First-principles data

[r2SCAN+rVV10] Mg2SiSe4 in I-42m, at 300 K: κph ∥ a = 3.9 W/(m K), b-axis lattice thermal conductivity = 3.9 W/(m K), phonon thermal conductivity parallel to c = 5.4 W/(m K)
[r2SCAN+U] F6IrNi in R-3, absolute temperature 300 K: κph ∥ a = 9.5 W/(m K), b-axis lattice thermal conductivity = 9.5 W/(m K), phonon thermal conductivity parallel to c = 13 W/(m K)
[r2SCAN+rVV10] AgGaMgSe3 in Cm, absolute temperature 300 K: κph ∥ a = 1.2 W/(m K), b-axis lattice thermal conductivity = 2.0 W/(m K), phonon thermal conductivity parallel to c = 1.3 W/(m K)
[r2SCAN] double perovskite Ba2O6SbSc, absolute temperature 600 K: κph = 4.4 W/(m K), isotope-pure lattice thermal conductivity (LTC) = 4.4 W/(m K), lattice thermal conductivity at a grain size of 100 nm = 3.3 W/(m K), lattice component of thermal diffusivity = 1.6 mm²/s, constant-volume heat capacity = 2.81 MJ/(m³ K), heat-capacity-weighted phonon–phonon linewidth in per cent of frequency = 3.4
[r2SCAN] Ag3P7Sn in P2_1/m, absolute temperature 600 K: κph ∥ a = 1.4 W/(m K), b-axis lattice thermal conductivity = 1.3 W/(m K), phonon thermal conductivity parallel to c = 1.4 W/(m K)
[r2SCAN] B3Ru7 in P6_3mc, absolute temperature 600 K (remark: metallic, and in good metals electrons carry most of the heat; by r2SCAN, their part is 5.3 W/(m K) at 300 K; the lattice part leaves out scattering by electrons, so may be too high): κph = 2.1 W/(m K), isotope-pure lattice thermal conductivity (LTC) = 2.1 W/(m K), lattice thermal conductivity at a grain size of 100 nm = 1.8 W/(m K), lattice component of thermal diffusivity = 0.60 mm²/s, constant-volume heat capacity = 3.49 MJ/(m³ K), heat-capacity-weighted phonon–phonon linewidth in per cent of frequency = 5.3
[r2SCAN+rVV10] Ba2InTe5Y in Cmc2_1, absolute temperature 300 K: κph = 1.3 W/(m K), isotope-pure lattice thermal conductivity (LTC) = 1.3 W/(m K), lattice thermal conductivity at a grain size of 100 nm = 0.97 W/(m K), lattice component of thermal diffusivity = 1.1 mm²/s, constant-volume heat capacity = 1.12 MJ/(m³ K), heat-capacity-weighted phonon–phonon linewidth in per cent of frequency = 1.7
[r2SCAN] CuNa2P in Cmcm, absolute temperature 300 K: κph = 3.0 W/(m K), isotope-pure lattice thermal conductivity (LTC) = 3.1 W/(m K), lattice thermal conductivity at a grain size of 100 nm = 2.6 W/(m K), lattice component of thermal diffusivity = 1.5 mm²/s, constant-volume heat capacity = 2.00 MJ/(m³ K), heat-capacity-weighted phonon–phonon linewidth in per cent of frequency = 2.6
[r2SCAN+U] Rb2MnU3O11 in R-3c, at 300 K: κph ∥ a = 2.2 W/(m K), b-axis lattice thermal conductivity = 2.2 W/(m K), phonon thermal conductivity parallel to c = 2.4 W/(m K)
[r2SCAN+rVV10] MnP2S6 in C2, absolute temperature 600 K: κph = 4.7 W/(m K), isotope-pure lattice thermal conductivity (LTC) = 4.7 W/(m K), lattice thermal conductivity at a grain size of 100 nm = 3.3 W/(m K), lattice component of thermal diffusivity = 2.5 mm²/s, constant-volume heat capacity = 1.89 MJ/(m³ K), heat-capacity-weighted phonon–phonon linewidth in per cent of frequency = 1.8
[r2SCAN] alpha-ZnP2O6 in C2/c, at 600 K: κph ∥ a = 1.7 W/(m K), b-axis lattice thermal conductivity = 1.5 W/(m K), phonon thermal conductivity parallel to c = 4.5 W/(m K)
[r2SCAN] As4Hf2Ni2Pd2Ti in Pm, absolute temperature 600 K (remark: metallic, and in good metals electrons carry most of the heat; the lattice part leaves out scattering by electrons, so may be too high): κph = 2.2 W/(m K), isotope-pure lattice thermal conductivity (LTC) = 2.2 W/(m K), lattice thermal conductivity at a grain size of 100 nm = 1.6 W/(m K), lattice component of thermal diffusivity = 0.87 mm²/s, constant-volume heat capacity = 2.49 MJ/(m³ K), heat-capacity-weighted phonon–phonon linewidth in per cent of frequency = 3.0
[r2SCAN] BBrMg2N2 in C2/c, absolute temperature 300 K: κph ∥ a = 4.6 W/(m K), b-axis lattice thermal conductivity = 4.5 W/(m K), phonon thermal conductivity parallel to c = 4.1 W/(m K)
[r2SCAN+U] BiCrO3 in C2/c, absolute temperature 300 K: κph = 3.6 W/(m K), isotope-pure lattice thermal conductivity (LTC) = 3.6 W/(m K), lattice thermal conductivity at a grain size of 100 nm = 2.5 W/(m K), lattice component of thermal diffusivity = 1.3 mm²/s, constant-volume heat capacity = 2.76 MJ/(m³ K), heat-capacity-weighted phonon–phonon linewidth in per cent of frequency = 2.6
[r2SCAN] FO2Ru in Pnna, absolute temperature 600 K: κph ∥ a = 7.0 W/(m K), b-axis lattice thermal conductivity = 3.2 W/(m K), phonon thermal conductivity parallel to c = 3.7 W/(m K)
[r2SCAN+rVV10] ordered SnSe1.5S0.5 in Pm, absolute temperature 600 K: κph ∥ a = 0.71 W/(m K), b-axis lattice thermal conductivity = 4.5 W/(m K), phonon thermal conductivity parallel to c = 4.5 W/(m K)
[r2SCAN+rVV10] BaIn2S2Te2 in Cccm, absolute temperature 300 K: κph = 1.4 W/(m K), isotope-pure lattice thermal conductivity (LTC) = 1.4 W/(m K), lattice thermal conductivity at a grain size of 100 nm = 1.1 W/(m K), lattice component of thermal diffusivity = 1.2 mm²/s, constant-volume heat capacity = 1.19 MJ/(m³ K), heat-capacity-weighted phonon–phonon linewidth in per cent of frequency = 2.8
[r2SCAN+U] HMnO2 in Pnma, absolute temperature 600 K: κph ∥ a = 3.6 W/(m K), b-axis lattice thermal conductivity = 21 W/(m K), phonon thermal conductivity parallel to c = 5.5 W/(m K)
[r2SCAN] TbBi2O4Cl in P4/mmm, at 600 K: κph = 3.3 W/(m K), isotope-pure lattice thermal conductivity (LTC) = 3.3 W/(m K), lattice thermal conductivity at a grain size of 100 nm = 2.8 W/(m K), lattice component of thermal diffusivity = 1.4 mm²/s, constant-volume heat capacity = 2.36 MJ/(m³ K), heat-capacity-weighted phonon–phonon linewidth in per cent of frequency = 6.4
[r2SCAN] AsTe3V3 in P6_3/m, absolute temperature 600 K: κph = 2.0 W/(m K), isotope-pure lattice thermal conductivity (LTC) = 2.0 W/(m K), lattice thermal conductivity at a grain size of 100 nm = 1.4 W/(m K), lattice component of thermal diffusivity = 1.2 mm²/s, constant-volume heat capacity = 1.68 MJ/(m³ K), heat-capacity-weighted phonon–phonon linewidth in per cent of frequency = 2.5
[r2SCAN] Ag2BeS4Sn in I-4, absolute temperature 300 K: κph = 0.99 W/(m K), isotope-pure lattice thermal conductivity (LTC) = 1.0 W/(m K), lattice thermal conductivity at a grain size of 100 nm = 0.75 W/(m K), lattice component of thermal diffusivity = 0.58 mm²/s, constant-volume heat capacity = 1.73 MJ/(m³ K), heat-capacity-weighted phonon–phonon linewidth in per cent of frequency = 3.3
[r2SCAN+rVV10] Ba2GeP2 in P2_1/c, absolute temperature 300 K: κph ∥ a = 2.1 W/(m K), b-axis lattice thermal conductivity = 2.3 W/(m K), phonon thermal conductivity parallel to c = 2.4 W/(m K)
[r2SCAN] BaPdF4 in I4/mcm, at 300 K: κph ∥ a = 2.3 W/(m K), b-axis lattice thermal conductivity = 2.3 W/(m K), phonon thermal conductivity parallel to c = 3.2 W/(m K)
[r2SCAN+U+rVV10] CrI3 in C2/m, absolute temperature 300 K: κph ∥ a = 3.2 W/(m K), b-axis lattice thermal conductivity = 3.1 W/(m K), phonon thermal conductivity parallel to c = 0.97 W/(m K)